Simulation summary

harmonic transition-state theory on rev-vdW-DF2 gives the surface reaction SiF₂_ads → SiF_ads + F_ads on Mo(110) with 10.7 × 10¹⁴ cm⁻² of preadsorbed O (1.12 nm² of surface per periodic cell) (remark: this method missed its lab check on clean surfaces' barriers; the layer has a lower arrangement that the search missed; the layer rearranges into a higher form than its reference, and a lower one may exist) a log₁₀(k_−1/s⁻¹), reverse step, per site with θ = 1 for each reacting adsorbate, T = 300 °C of 3.5.